First-principles data

orthorhombic Mg₂ZnS₂Se(1 1 0) surface (space group Cmc2₁), film thickness 6.0 Å; SCAN+rVV10 (remark: doubtful: it includes the strain energy of another functional's geometry); E_surf: 0.62 J m-2
monoclinic Ca₃Pt₈In (space group Cm), Na substituting for Ca (next to 4 Ca and 12 Pt), site fraction 1/9; DFT (PBEsol); electronic density of states near the Fermi level (within about 0.4 eV): 0.445 states/eV per atom